Calculated properties

r²SCAN predicts that AgRhSnS4 (#74) has a lowest optical phonon frequency at Γ (imaginary shown as negative) of 74.81 cm^-1, a direction-averaged lattice contribution to the thermal conductivity at 300 K of 4.288 W/(m·K) and an isotropic average of the lattice thermal conductivity tensor at 300 K in the absence of isotopic disorder of 4.326 W/(m·K).
BEEF-vdW predicts that LaAuSe2 (#58) has an average electron effective mass of 0.61 m_e.
HSE06 predicts that MgIr4Zn2Ga (#123) has a calculated electronic band gap of 0.00 eV.
HSE06 gives sodium hexafluorohafnate(IV) (#162) a calculated electronic band gap of 9.76 eV.
r²SCAN gives RuNi3Si8 (Pm-3m) (+2.4% biaxial strain in the (001) plane) an intrinsic resistivity at 300 K of 15.7 uOhm cm.
r2SCAN+D3(BJ) predicts that Li2LaAlO4 (I-42m) (+2.4% biaxial strain in the (110) plane, other dimensions held) (remark: without LO-TO splitting) has a highest Γ-point phonon frequency of 677 cm^-1.
LDA gives WMoRh2 (Pmm2) a near-Fermi-level density of states (DOS, window half-width ≈ 0.2 eV) of 0.760 states/eV per atom.
M06-SX gives Ba2BiSbO6 (#12) (+2% strain applied along the [100] axis) a calculated lowest direct bandgap of 4.370 eV.